Calculated properties

Task: estimate the BEEF-vdW on rev-vdW-DF2 geometries result for an ordered monolayer of the phosphonic acid C6H7O3P (R-PO(OH)2 → RPO3H* + ½ H2, R = phenyl) on bare WC(0001), ending in W (remark: not checked against measurements; a small difference, which magnifies errors).
Answer: grafting energy per additional molecule between grafting densities of 3.42 and 3.90 nm⁻² (negative = favourable) -3.2 eV and grafting energy per additional molecule between grafting densities of 3.90 and 4.55 nm⁻² (negative = favourable) -3.8 eV

Task: estimate the r2SCAN+rVV10 on rev-vdW-DF2 geometries result for an ordered monolayer of the carboxylic acid C3H6O2 (R-COOH → RCOO* + H*, R = ethyl, H* on a surface anion) on bare GaN(10-10) (remark: not checked against measurements; a small difference, which magnifies errors).
Answer: grafting energy per additional molecule between grafting densities of 2.43 and 3.04 nm⁻² (negative = favourable) -3.8 eV and grafting energy per additional molecule between grafting densities of 3.04 and 4.06 nm⁻² (negative = favourable) -2.4 eV

Q: What does rev-vdW-DF2 give for an ordered monolayer of the phosphonic acid C11H25O4P (R-PO(OH)2 → RPO3H* + ½ H2, R = 11-hydroxyundecyl) on clean RuAl(110) (remark: not checked against measurements; r2SCAN+rVV10's magnetism here may be an artefact; a small difference, which magnifies errors)?
A: The grafting energy per additional molecule between grafting densities of 3.19 and 3.99 nm⁻² (negative = favourable) is -2.5 eV.

Task: estimate the BEEF-vdW on rev-vdW-DF2 geometries result for an ordered monolayer of the thiol C8H18S (R-SH → RS* + H*, R = octyl, H* on a surface anion) on unpassivated (110) face of rutile-structured GeO2 (remark: not checked against measurements; sensitive to the slab's thickness; a small difference, which magnifies errors).
Answer: grafting energy per additional molecule between grafting densities of 2.80 and 3.74 nm⁻² (negative = favourable) 0.0 eV

Task: estimate the rev-vdW-DF2 result for an ordered monolayer of the phosphonic acid C6H6F9O3P (R-PO(OH)2 → RPO3H* + ½ H2, R = 1H,1H,2H,2H-perfluorohexyl) on clean rhodium (111) surface (remark: not checked against measurements; a small difference, which magnifies errors).
Answer: grafting energy per additional molecule between grafting densities of 2.30 and 2.68 nm⁻² (negative = favourable) -2.8 eV and grafting energy per additional molecule between grafting densities of 2.68 and 3.22 nm⁻² (negative = favourable) -2.3 eV

Q: What does rev-vdW-DF2 give for an ordered monolayer of the amine C18H39N (R-NH2 → RNH2*, R = octadecyl) on clean ZrN(100) (remark: not checked against measurements; a small difference, which magnifies errors)?
A: The grafting energy per additional molecule between grafting densities of 3.18 and 3.82 nm⁻² (negative = favourable) is -2.5 eV and the grafting energy per additional molecule between grafting densities of 3.82 and 4.77 nm⁻² (negative = favourable) is -1.8 eV.

Q: What does optB88-vdW on rev-vdW-DF2 geometries give for an ordered monolayer of the aminosilane C6H17NSi (O-H* + R-SiMe2(NMe2) → O-SiMe2R* + HNMe2, R = ethyl) on 4H-SiC(0001), with one OH on each top Si atom (remark: not checked against measurements; on the hexagonally stacked one of this polytype's two terraces; a small difference, which magnifies errors)?
A: The grafting energy per additional molecule between grafting densities of 2.04 and 2.44 nm⁻² (negative = favourable) is 0.9 eV and the grafting energy per additional molecule between grafting densities of 2.44 and 3.05 nm⁻² (negative = favourable) is -1.6 eV.

Q: What does BEEF-vdW on rev-vdW-DF2 geometries give for an ordered monolayer of the thiol C12H10S (R-SH → RS* + H*, R = biphenyl-4-yl, H* on a surface anion) on unpassivated (110) face of rutile-structured TiO2 (remark: not checked against measurements; sensitive to the slab's thickness; a small difference, which magnifies errors; at one density or more, not every molecule is bonded to the surface; at one density or more, protons moved, so the layer isn't quite the equation's product)?
A: The grafting energy per additional molecule between grafting densities of 3.49 and 5.23 nm⁻² (negative = favourable) is 0.2 eV.